We ran SCAN on orthorhombic Al2MgBaSi [Imm2, orthorhombic] and found that its electronic density of states near the Fermi level (within about 0.2 eV) is 0.259 states/eV per atom.
When tetragonal dinickel boride (Ni2B) [I4/mcm, tetragonal] (under 1.5 GPa pressure) is calculated with PBEsol, the electronic density of states near the Fermi level (within about 0.2 eV) is 0.603 states/eV per atom.
When W3VCN [Imm2] (-3% biaxial strain in the (010) plane) is calculated with r2SCAN+rVV10, the electronic density of states near the Fermi level (within about 0.2 eV) is 0.363 states/eV per atom.
We ran PBEsol on orthorhombic Ga4Zn2InMgBa2 [C222, orthorhombic] (-1.5% biaxial strain parallel to (001), zero out-of-plane strain) (remark: doubtful) and found that its electronic density of states near the Fermi level (within about 0.2 eV) is 0.418 states/eV per atom.